First-principles data

Within ωB97X-D3(BJ), Sc(N(CH3)2)3 + H → Sc(CH3NCH2)(N(CH3)2)2 + H2 in the gas phase is found to have an activation entropy at 298 K and 1 bar relative to the separated reactants on the doublet surface of -90.5 J/(mol K) and a ΔE_ZPE (doublet TS minus separated reactants) of 0.3 kJ/mol.
gas-phase oxidative addition of CH3OH at Ir(C2H4)(acac) to form IrH(C2H4)(CH3O)(acac) (acac: acetylacetonate) was studied in ωB97X-D3(BJ), where its singlet TS entropy relative to isolated reactants (T = 298 K, p = 1 bar) equals -178.0 J/(mol K) and its vibrational zero-point component of Δ‡H on the singlet PES referenced to the separated reactants equals -3.2 kJ/mol.
Within ωB97X-D3(BJ), the gas-phase protolysis WBr3I2 + HI → WBr2I3 + HBr is found to have an activation entropy at 298 K and 1 bar relative to the separated reactants on the doublet surface of -155.5 J/(mol K) and a ΔE_ZPE (doublet TS minus separated reactants) of -3.1 kJ/mol.
PtClI(CO)2 + HI → PtI2(CO)2 + HCl (gas-phase protonolysis) was studied in ωB97X-D3(BJ), where its singlet TS entropy relative to isolated reactants (T = 298 K, p = 1 bar) equals -147.0 J/(mol K) and its vibrational zero-point component of Δ‡H on the singlet PES referenced to the separated reactants equals -3.3 kJ/mol.
the gas-phase protolysis Ru(MeCp)2 + HCOOH → Ru(HCOO)(MeCp) + MeCpH (MeCpH: 1-methylcyclopentadiene) was studied in ωB97X-D3(BJ), where its singlet TS entropy relative to isolated reactants (T = 298 K, p = 1 bar) equals -151.4 J/(mol K) and its vibrational zero-point component of Δ‡H on the singlet PES referenced to the separated reactants equals -3.8 kJ/mol.
Within ωB97X-D3(BJ), gas-phase ligand exchange between WO(CH3)3Cl and Al(CH3)3 to form WO(CH3)4 and Al(CH3)2Cl is found to have a singlet TS entropy relative to isolated reactants (T = 298 K, p = 1 bar) of -217.2 J/(mol K) and a vibrational zero-point component of Δ‡H on the singlet PES referenced to the separated reactants of 12.7 kJ/mol.
the gas-phase protolysis SiH(N(CH3)2)3 + N2H4 → SiH(N(CH3)2)2(NHNH2) + HN(CH3)2 was studied in ωB97X-D3(BJ), where its singlet TS entropy relative to isolated reactants (T = 298 K, p = 1 bar) equals -187.6 J/(mol K) and its vibrational zero-point component of Δ‡H on the singlet PES referenced to the separated reactants equals 0.9 kJ/mol.
the gas-phase OA reaction Rh(hfac)(CO)2 + SiH2Cl2 ⟶ RhH(SiHCl2)(hfac)(CO)2 (hfac: hexafluoroacetylacetonate) was studied in ωB97X-D3(BJ), where its singlet TS entropy relative to isolated reactants (T = 298 K, p = 1 bar) equals -172.9 J/(mol K) and its vibrational zero-point component of Δ‡H on the singlet PES referenced to the separated reactants equals 0.8 kJ/mol.
SiH2ClF + HF → SiH2F2 + HCl (gas-phase protonolysis) was studied in ωB97X-D3(BJ), where its singlet TS entropy relative to isolated reactants (T = 298 K, p = 1 bar) equals -137.1 J/(mol K) and its vibrational zero-point component of Δ‡H on the singlet PES referenced to the separated reactants equals 4.2 kJ/mol.
the gas-phase protolysis Ta(CH3)3ClI + HI → Ta(CH3)3I2 + HCl was studied in ωB97X-D3(BJ), where its singlet TS entropy relative to isolated reactants (T = 298 K, p = 1 bar) equals -168.3 J/(mol K) and its vibrational zero-point component of Δ‡H on the singlet PES referenced to the separated reactants equals 4.2 kJ/mol.
Within ωB97X-D3(BJ), the gas-phase addition Mo((CH3)3CN)2Cl2 + HCl → Mo((CH3)3CNH)((CH3)3CN)Cl3 is found to have a singlet TS entropy relative to isolated reactants (T = 298 K, p = 1 bar) of -151.3 J/(mol K) and a vibrational zero-point component of Δ‡H on the singlet PES referenced to the separated reactants of 0.1 kJ/mol.
Within ωB97X-D3(BJ), W(CH3)4(NH2)2 + NH3 → W(CH3)3(NH2)3 + CH4 (gas-phase protonolysis) is found to have a singlet TS entropy relative to isolated reactants (T = 298 K, p = 1 bar) of -170.5 J/(mol K) and a vibrational zero-point component of Δ‡H on the singlet PES referenced to the separated reactants of 3.1 kJ/mol.